Simulation summary

PBEsol predicts that Sr3Bi2O8 (R-3m) has a heat of formation of -1.8 eV/atom.
rev-vdW-DF2 gives hexagonal ReSTe (P63mc, No. 186) a heat of formation of -0.1 eV/atom.
PBEsol predicts that tetragonal Pd12AuSn3 (P4/mmm, No. 123) has a heat of formation of -0.4 eV/atom.
PET-OMat-S (machine-learned potential) predicts that orthorhombic BaCu3InS4 (Ama2, No. 40) has a heat of formation of -0.7 eV/atom.
HSE06 gives InAsS4 (I-4) a heat of formation of -0.3 eV/atom.
vdW-DF2 gives Pb3Be2S5 (I4/mmm) (remark: doubtful: it includes the strain energy of another functional's geometry) a heat of formation of -0.6 eV/atom.
Measurements on NiSi2 (Fm-3m) find a formation enthalpy of -86.5 kJ/mol (298 K). N12 gives NiSi2 (Pnnm) a heat of formation of -0.4 eV/atom.
r2SCAN+rVV10 gives tetragonal Ti5Mo4Ru (P4/mmm, No. 123) a heat of formation of -0.2 eV/atom.
r2SCAN+D3(BJ) predicts that monoclinic Li2N2C2SO (Pm, No. 6) has a heat of formation of -0.8 eV/atom.
PBEsol predicts that cubic Sc2Hf2O7 (Fd-3m, No. 227) has a heat of formation of -3.5 eV/atom.
HSE06 predicts that V3Rh2 (C2/c) has a heat of formation of -0.3 eV/atom.
LDA gives SnPbSe2 (P4/mmm) (remark: doubtful: it includes the strain energy of another functional's geometry) a heat of formation of -0.5 eV/atom.
HSE06 predicts that orthorhombic Hf2Nb3MoN6 (Amm2, No. 38) has a heat of formation of -1.2 eV/atom.
MACE-MPA-0 (machine-learned potential) gives ScPt2Ge (Cmcm) a heat of formation of -1.0 eV/atom.
Experiment gives Sr2SiO4 (phase not stated) a formation enthalpy of -2304.5 kJ/mol (298 K). PBEsol predicts that tetragonal Sr2SiO4 (I4/mmm, No. 139) has a heat of formation of -3.0 eV/atom.
MACE-MPA-0 (machine-learned potential) predicts that IrNi4Ag (P3m1) has a heat of formation of 0.2 eV/atom.
PBEsol predicts that orthorhombic MgYPd (Pnma, No. 62) has a heat of formation of -0.7 eV/atom.
MS2 predicts that HfTi3C2N2 (Pmmm) (remark: doubtful: it includes the strain energy of another functional's geometry) has a heat of formation of -1.4 eV/atom.
LDA predicts that trigonal Hf4WSe6Te4 (P3m1, No. 156) (remark: doubtful: it includes the strain energy of another functional's geometry) has a heat of formation of -0.9 eV/atom.
AM05 predicts that MgZnMo2P4 (P-3m1) has a heat of formation of -0.5 eV/atom.
PET-OMat-S (machine-learned potential) gives orthorhombic AuInS2 (Pna21, No. 33) a heat of formation of -0.4 eV/atom.
GAM gives trigonal Ti4TaCrB4 (P3m1, No. 156) (remark: doubtful: it includes the strain energy of another functional's geometry) a heat of formation of 0.2 eV/atom.
rev-vdW-DF2 predicts that ZrTaI6 (P-31m) (remark: doubtful: a missing or small moment may come from starting with too little spin, or none) has a heat of formation of -1.0 eV/atom.
As measured, Mn3Si (Fm-3m) has a formation enthalpy of -110.5 kJ/mol (cubic, 298 K). LDA predicts that Mn3Si (Fm-3m) has a heat of formation of -0.3 eV/atom.